Calculated properties

| crystal | space group | system | theory | remark | lowest ω_opt(Γ) (< 0 if imaginary) [cm-1] |
|---|---|---|---|---|---|
| RhCu11 | C2/m | - | PET-OMat-S (machine-learned potential) | - | 107.8 |
| CaCu4Sb12 | Im-3 | - | PBEsol | - | 12.73 |
| Ni5S | C2/m | - | HSE06 | doubtful: a missing or small moment may come from starting with too little spin, or none | -137.7 |
| C3H5N3O8 | Cmc21 | under 2 GPa | r2SCAN+D3(BJ) | - | 38.55 |